First-principles data

tetragonal lead(II) zirconate (PbZrO3) (space group P4mm) / DFT-HSE06 / calculated minimum vertical band gap 3.737 eV
rhombohedral SnCdSeTe (space group R3m), lattice fixed to that of SnGeSeTe / PW91 / electronic DOS in a window of about ±0.2 eV centered on the Fermi energy 0.133 states/eV per atom
monoclinic Al5PAs3Sb (space group Cm) / PBE+D3(BJ) / heat of formation -0.38 eV atom⁻¹
rhombohedral InGaN2 (space group R3m) / GFN1-xTB (tight binding) (remark: without LO-TO splitting) / maximum zone-center phonon frequency (no LO-TO splitting) 465 cm^-1
GeSi11 (space group Cm), -0.8% biaxial strain in the (001) plane / DFT-PBEsol / volume 20.1 A^3/atom
IrCoNiSi6 (space group I4mm), -1.5% biaxial strain in the (001) plane / DFT-PBE / electronic DOS in a window of about ±0.2 eV centered on the Fermi energy 0.270 states/eV per atom / E(ε) − E(0) 2.934 meV atom⁻¹ / mean biaxial stress (tension positive) -2.119 GPa
trigonal Ta2W3C2N3 (space group P3m1) / PET-OMAD-S (machine-learned potential) / arithmetic mean of the Voigt and Reuss shear moduli 213.0 GPa / aggregate Young's modulus Y (VRH) 532.1 GPa / stiffness matrix element C11 602.9 GPa / stiffness matrix element C12 206.0 GPa / stiffness matrix element C13 204.6 GPa / stiffness matrix element C33 756.0 GPa
CuAu-ordered AlGaN2 (space group P-4m2), ε_biax = -1% in the (001) plane / DFT-PBEsol / calculated minimum vertical band gap 2.813 eV
aluminium monoselenide (AlSe), atomically thin sheet / DFT (LDA) / electron affinity (EA) 4.09 eV
tetragonal LaZnPO (space group P4/nmm) / DFT-PBE (remark: without LO-TO splitting) / maximum zone-center phonon frequency (no LO-TO splitting) 436 cm^-1
orthorhombic Ge3Si11 (space group Imm2) / GFN1-xTB (tight binding) (remark: doubtful) / effective mass of electrons 0.49 mₑ
tetragonal HfTiN2F2 (space group P-4m2) / DFT-PBEsol / density 7.705 g/cc / mean distance to the closest neighbouring atom 2.101 angstrom / lattice constant a 3.544 angstrom / unit cell dimension c 5.018 angstrom / Ti-site bond length averaged over the 8 nearest neighbours 2.160 angstrom